Calculated properties

Formula & Space group & System & Method & Remark & Be 1s initial-state CLS vs. Be_Ga (q = -1) [eV] & Final-state contribution to the Be 1s core-level shift relative to Be on the Ga site in charge state -1 [eV] \\
\hline
wurtzite GaN & P63mc & Mg on Ga's site next to interstitial Be, charge +1, atom: Be with 3 N at 1.66 to 1.71 Å, 1 Mg at 2.26 Å and 4 Ga at 2.26 to 2.60 Å, part of the defect & r²SCAN ΔSCF & such values missed their lab check, which had only other elements; functionals differ on Be's initial-state shifts & 2.13 & 0.00 \\